Simulation summary

Formula & Space group & Theory & Formation energy per atom [eV per atom] \\
\hline
AuSi$_{2}$P$_{3}$ & Imm2, orthorhombic & HSEsol & -0.18 \\